Simulation summary

PBEsol at r2SCAN's lattice run on Si, pair made of a bismuth substitutional and interstitial nitrogen (Bi_{Si}–N_{i}), charge +1, Cs symmetry finished: average distance between the defect N and its 3 neighbouring Si atoms in a supercell of 64 lattice sites sampled at a single k-point = 1.741 Å
harmonic transition-state theory on RPBE//rev-vdW-DF2 run on the reaction Ru(Me-amd)2(CO)2* → Ru(Me-amd)(CO)2* + Me-amd* on Ru(0001) precovered with 10.1 H per nm², 1.59 nm² cell, Me-amd: N,N'-dimethylacetamidinate (remark: the search may have missed a lower arrangement of the layer; DFT didn't follow the whole path; may be too fast, as any rise to the separated fragments isn't counted; the reactant is unbound in this method, so this means little) finished: log₁₀ of the forward rate constant kf (s⁻¹) at 200 °C = 11.7, log₁₀ of the forward rate constant kf (s⁻¹) at 300 °C = 12.0, log₁₀ of the forward rate constant kf (s⁻¹) at 400 °C = 12.2
r2SCAN on r2SCAN+rVV10 geometries run on hydroxylated monoclinic HfO2(-111), with 2.3 terminal OH and 2.3 bridging OH per nm², O atom (in C6H18HfN3O3; bonded to H and O; donating an H bond to O) of the adsorbed product of the step O-Hf(NMe2)3* + O3 → O-Hf(NMe2)2(NMeCH2-OOOH)* (earlier: Hf(NMe2)4 binds at O-H and loses NMe2 as HNMe2), coverage 0.76 per nm² (remark: the product may have lower forms; less sure, as electrons probably drifted into a level that the hole pulls down) finished: final-state Bader charge of O, including the core-hole charge = -0.40 e, adsorbate Bader electron gain in the core-hole state (overstates charge transfer) = 0.17
ωB97M-V//ωB97X-D3(BJ) run on gas-phase ion-pair process e⁻ + Rh(O2CH)2 → Rh(O2CH)⁺ + O2CH⁻ + e⁻ (remark: not checked against measurements) finished: thermochemical threshold Eth(0 K) = 8.82 eV
B2GP-PLYP-D3(BJ)//ωB97X-D3(BJ) run on gaseous Cu(C2H4), name: (ethylene)copper (remark: not checked against measurements) finished: vertical ionization potential = 6.28 eV, adiabatic ionization energy = 5.87 eV, vertical electron affinity (VEA) = 0.37 eV, adiabatic electron affinity (optimised anion fragmented but still loosely held together) = 0.95 eV, VDE of the anionic complex of weakly interacting fragments = 1.15 eV
transition-state theory with Eckart tunneling on CCSD(T)//ωB97X-D3(BJ) run on gas-phase abstraction reaction of SiH(CH3)3 with OH to give Si(CH3)3 and H2O (remark: this method's rates of abstraction were about tenfold off measurements; overstated, as the saddle lies below the reactants) finished: log10 k at 100 °C (high-pressure limit, k in cm³ molecule⁻¹ s⁻¹) = -10.8, log10 k at 200 °C (high-pressure limit, k in cm³ molecule⁻¹ s⁻¹) = -10.9, log10 k at 300 °C (high-pressure limit, k in cm³ molecule⁻¹ s⁻¹) = -10.9, log10 k at 400 °C (high-pressure limit, k in cm³ molecule⁻¹ s⁻¹) = -10.9
r2SCAN+rVV10 run on a-InGaZnO4 (6.9 OH/nm²), surface Zn atom (bonded to 3 O, and to O of the adsorbate; 1.0 Å below the adsorbate-free surface's top heavy atom) beside the adsorbed product of the step O-Mg(C5H5)* + H2O → O-Mg(OH)* + CpH (earlier: MgCp2 binds at O-H and loses Cp as CpH), coverage 0.86 per nm² (remark: one small patch, and a learned potential made the glass; the surface is metastable, as it has a lower form; the product may have lower forms) finished: d_min(Zn–O) = 1.92 Å, maximum bond distance r_max(Zn–O) = 2.00 Å, substrate–adsorbate bond distance d(Zn–O) = 2.02 Å
transition-state theory on rev-vdW-DF2//r2SCAN+rVV10 run on clean (100) surface of TiN, reaction butanal → C4H7O* + H* (by C-H scission, on the surface's metal atoms), 1.16 nm² cell, gas at 10 Pa (remark: this method missed its lab check on sticking probabilities; assumes that the H is carried off) finished: log10(net TOF / s⁻¹) at 150 °C, without competing reactions = 1.9, log10(net TOF / s⁻¹) at 250 °C, without competing reactions = 1.4, log10(net TOF / s⁻¹) at 350 °C, without competing reactions = 1.0, log10(net TOF / s⁻¹) at 450 °C, without competing reactions = 0.8